Sc2W3O12 (R-3c), (01-12) surface / r2SCAN meta-GGA / IP 8.6 eV
yttrium scandium carbide (YSc$_3$C$_3$) (#161), (11-20) surface / r2SCAN meta-GGA / IP 2.4 eV
BaBeGeO4 (P21/c), (010) surface / r2SCAN meta-GGA / IP 5.2 eV
barium lead selenide (BaPbSe$_2$) (#227), (100) surface / r2SCAN meta-GGA / IP 4.4 eV
KLaSiO4 (Pnma), (010) surface / r2SCAN meta-GGA / IP 5.0 eV
sodium telluride (NaTe$_2$) (#140), (211) surface / r2SCAN meta-GGA / IP 4.7 eV
BN (P63/mmc), (0001) surface / r2SCAN+rVV10 / IP 5.8 eV
tin niobium oxide (SnNbO$_4$) (#65), (221) surface / r2SCAN+rVV10 / IP 6.1 eV
(11-2)-oriented monoclinic Ba$_2$BiTaO$_6$ surface / r2SCAN meta-GGA / IP 5.6 eV
(20-1)-oriented SbTeSe surface (#12) / r2SCAN+rVV10 / IP 4.6 eV
(0001)-oriented PtGe$_2$Te$_2$I$_2$Cl$_2$ surface (#164) / r2SCAN+D4 / IP 4.3 eV
potassium bismuth telluride (KBiTe$_2$) (#166), (10-14) surface / r2SCAN+rVV10 / IP 4.8 eV
(20-1)-oriented Sc$_3$Zr$_4$Ir$_4$Cu$_3$Sn$_3$Sb$_4$ surface (#5) / r2SCAN meta-GGA / IP 4.0 eV
Tl3ZnCl5 (I4/mcm), (101) surface / r2SCAN+rVV10 / IP 6.8 eV
lithium tungsten nitride (Li$_2$WN$_2$) (#194), (0001) surface / r2SCAN meta-GGA / IP 2.6 eV
zinc beryllium telluride (ZnBe$_3$Te$_4$) (#121), (102) surface / r2SCAN meta-GGA / IP 5.5 eV